BeCdSn2P4 in I-4 by PET-MAD-S 1.6 (machine-learned potential) => Hill shear modulus 37.50 GPa, E_VRH 95.35 GPa, largest normal-mode wavenumber at the simulation cell's Brillouin-zone center 516.4 1/cm, ΔE_mix vs. I-42d CdSnP2 and I-42d BeSnP2 16.77 meV per atom, Voigt-Reuss-Hill Poisson ratio ν_VRH 0.271, longitudinal sound speed in the polycrystalline material 5.191 km/s
Pb6SeS5 in C2/m by DFT (PBE) => Hill shear modulus 29.42 GPa, E_VRH 74.18 GPa, Voigt-Reuss-Hill Poisson ratio ν_VRH 0.261, longitudinal sound speed in the polycrystalline material 3.496 km/s, polycrystalline transverse sound velocity 1.990 km/s
Ge4SnSiN8 in Pm by PET-OMAD-S (machine-learned potential) => Hill shear modulus 66.02 GPa, E_VRH 171.7 GPa, largest normal-mode wavenumber at the simulation cell's Brillouin-zone center 929.8 1/cm, ΔE_mix vs. Pm Ge2SiN4 and Pm Ge2SnN4 30.13 meV per atom
AsP in R3m by PET-OMAD-S+D3(BJ) (machine-learned potential) => Hill shear modulus 58.02 GPa, E_VRH 139.6 GPa
W2MoSi6 in C222 by SevenNet-0 (machine-learned potential) => Hill shear modulus 41.17 GPa, E_VRH 115.8 GPa, Voigt-Reuss-Hill Poisson ratio ν_VRH 0.407, longitudinal sound speed in the polycrystalline material 5.533 km/s, polycrystalline transverse sound velocity 2.193 km/s, Debye temperature derived from elastic moduli 309.7 K
Zr3MoC4 in C2/m by PET-OMAD-S (machine-learned potential) => Hill shear modulus 152.3 GPa, E_VRH 376.4 GPa, Voigt-Reuss-Hill Poisson ratio ν_VRH 0.235, longitudinal sound speed in the polycrystalline material 7.784 km/s, polycrystalline transverse sound velocity 4.579 km/s, Debye temperature derived from elastic moduli 661.2 K
Zn4S3Te in Amm2 by r2SCAN+D3(BJ) => Hill shear modulus 32.92 GPa, E_VRH 85.70 GPa, Voigt-Reuss-Hill Poisson ratio ν_VRH 0.302, longitudinal sound speed in the polycrystalline material 4.935 km/s, polycrystalline transverse sound velocity 2.630 km/s, Debye temperature derived from elastic moduli 316.2 K
HfTiCo2Sb2 in R3m by MACE-MPA-0 (machine-learned potential) => Hill shear modulus 67.85 GPa, E_VRH 177.2 GPa, stiffness matrix element C11 238.3 GPa, stiffness matrix element C12 103.3 GPa, stiffness matrix element C13 114.0 GPa, stiffness matrix element C33 232.1 GPa